Computed values

r2SCAN shifted to the HSE06 gap gives Ag₃AsO₄ (silver orthoarsenate) (R3c) a RI at 589 nm (polarization ⊥ c) of 2.25 and a refractive index along the c axis at 589 nm of 2.21.
DFT-r2SCAN predicts that ZrTi₂Ni₂Pd₂As₄ (Pm) has an electric field gradient (EFG) Vzz at zirconium nuclei of 4.80 ×10²¹ V/m², a ηQ(Zr) of 0.64, an absolute value of the nuclear quadrupole coupling constant of zirconium of 20.4 MHz and a frequency of the uppermost Zr NQR line of 5.73 MHz.
DFT-r2SCAN predicts that Ce₂ONCl (P3m1) has a magnetic moment of 0.00 μB per atom.
DFT-r2SCAN predicts that Fe3Pd4Cu2 (C2/m) has a calculated band-gap energy of 0.00 eV.